DFT results

## monoclinic Ir3 Mg1 Rh4 (C2/m, no. 12), recoil-free γ-ray resonance absorption by iridium-193
DFT-r2SCAN results
average isomer shift relative to Ir metal: 0.54 mm/s

## orthorhombic Cr5 Fe1 Ir6 (Immm, no. 71), recoil-free γ-ray resonance absorption by iridium-193
DFT-r2SCAN results
average isomer shift relative to Ir metal: 1.08 mm/s

## orthorhombic Ir5 Ru3 (Cmmm, no. 65), recoil-free γ-ray resonance absorption by iridium-193
DFT-r2SCAN results
average isomer shift relative to Ir metal: 0.57 mm/s

## tetragonal Al2 Au1 Ir2 Mn1 Ti2 (P-4m2, no. 115), recoil-free γ-ray resonance absorption by iridium-193
DFT-r2SCAN results
average isomer shift relative to Ir metal: 0.86 mm/s

## tetragonal Ir4 Ru1 Sc5 (P4/mmm, no. 123), recoil-free γ-ray resonance absorption by iridium-193
DFT-r2SCAN results
average isomer shift relative to Ir metal: 1.10 mm/s

## orthorhombic Hf1 Ir4 Sc1 Si2 (Amm2, no. 38), recoil-free γ-ray resonance absorption by iridium-193
DFT-r2SCAN results
average isomer shift relative to Ir metal: 0.30 mm/s

## tetragonal Ir3 Pd1 Sn4 Sr2 (P-4m2, no. 115), recoil-free γ-ray resonance absorption by iridium-193
DFT-r2SCAN results
average isomer shift relative to Ir metal: 0.17 mm/s

## orthorhombic Co1 Ir5 Rh6 (Immm, no. 71), recoil-free γ-ray resonance absorption by iridium-193
DFT-r2SCAN results
average isomer shift relative to Ir metal: 0.55 mm/s

## cubic Ir7 Sn6 Y4 (Im-3m, no. 229), recoil-free γ-ray resonance absorption by iridium-193
DFT-r2SCAN results
average isomer shift relative to Ir metal: -0.53 mm/s

## NpIr2P2 (P4/nmm), 193Ir Mössbauer spectrum
DFT-r2SCAN results
average isomer shift relative to Ir metal: -0.13 mm/s

## triclinic Ir1 La1 O5 (P-1, no. 2), recoil-free γ-ray resonance absorption by iridium-193
DFT-r2SCAN results
average isomer shift relative to Ir metal: 1.37 mm/s

## orthorhombic Al5 Ir6 Zr1 (Cmmm, no. 65), recoil-free γ-ray resonance absorption by iridium-193
DFT-r2SCAN results
average isomer shift relative to Ir metal: -0.16 mm/s

## La2TaIr4Si3 (P-4m2), 193Ir Mössbauer spectrum
DFT-r2SCAN results
average isomer shift relative to Ir metal: 0.78 mm/s

## tetragonal Al5 Ir4 Rh1 (P4/mmm, no. 123), recoil-free γ-ray resonance absorption by iridium-193
DFT-r2SCAN results
average isomer shift relative to Ir metal: -0.51 mm/s

## tetragonal Ge3 Ir4 La2 Zr1 (P-4m2, no. 115), recoil-free γ-ray resonance absorption by iridium-193
DFT-r2SCAN results
average isomer shift relative to Ir metal: 0.38 mm/s

## La2TiIr3Ge4 (P-4m2), 193Ir Mössbauer spectrum
DFT-r2SCAN results
average isomer shift relative to Ir metal: 0.43 mm/s